compound  case  theory  remark  result
InGaZnO4 (amorphous, quench rate = 3 K/ps)  O atom (bonded to 2 Ga and 1 Zn; 3.79 Å from the defect) at an O vacancy holding one H (charge -1; as H on metal; the missing O was bonded to 3 In; nearest metals In at 1.9 Å, In at 1.9 Å, In at 2.0 Å, Zn at 2.9 Å and Ga at 3.5 Å)  LAK on r2SCAN geometries  such values missed their lab check; a learned potential made the glass; metals trap two of the electrons, and in HSE06 such forms are almost never as stable as charge +1; includes a lasting rearrangement of the glass  quadrupole coupling C_Q of ¹⁷O 2.95 MHz
MoOCl4* → MoOCl3* + Cl* on Mo(110) precovered with 10.7 Si/nm²  periodic surface cell of 1.12 square nanometres  r2SCAN+rVV10//rev-vdW-DF2  the same calculation in rev-vdW-DF2 missed its lab check on clean surfaces' barriers; the surface itself rearranges; an adsorbed state may be short-lived; it may split as it lands; a ligand has nearly left the adsorbed molecule  activation barrier from the adsorbed reactant 0.12 eV
amorphous In-Ga-Zn-O (In:Ga:Zn = 2:1:2)  Ga atom (with a share of the trapped electrons; neighbours O at 1.91, 1.99 and 2.05 Å; nearest metal In at 3.09 Å; 1.56 Å from the defect) at an O vacancy holding one H (charge -1; as H on metal; the missing O was bonded to 3 In and 1 Ga; nearest metals Ga at 1.6 Å, In at 2.2 Å, In at 2.4 Å, In at 2.5 Å and Ga at 3.4 Å)  r2SCAN  not checked against measurements; a learned potential made the glass; the structure isn't a minimum in HSE06; it may ionize in a larger cell; metals trap two of the electrons, and in HSE06 such forms are almost never as stable as charge +1; without the cell's charged background, about 0.2 eV higher per unit of positive charge; with the core hole its sign may differ  initial-state Ga 1s binding-energy shift (relative to its element's mean in the defect-free film) 0.06 eV; initial-state Ga 1s binding-energy shift (relative to the same atom without the defect) -0.20 eV
(010) 180° DW in polar Pca21-phase Hf0.5Zr0.5O2  with the tetragonal pattern reversed and the polar layers shifted by half a cell, cations ordered in planes that alternate along c, at -3% biaxial strain across the polar axis  HSE06 on r2SCAN+rVV10 geometries  not checked against measurements  calculated band gap (of a single domain, on the supercell's k-mesh) 5.62 eV; calculated band gap (with the walls, on the supercell's k-mesh) 5.06 eV; valence band edge relative to a single domain's 0.34 eV; conduction band edge relative to a single domain's -0.22 eV